formula	space group	system	theory	frequency below which heat is carried (50%) [cm-1]	frequency below which heat is carried (90%) [cm-1]
Zn3WN4	I-42m, #121	600 K	r²SCAN	69	150
SnTe	Pnma, #62	300 K	r2SCAN+rVV10	35	110
Ag2CdSiTe3Se	Cm, #8	300 K	r2SCAN+rVV10	20	78
CoTiTeO6	P-31c, #163	300 K	r2SCAN+U	71	203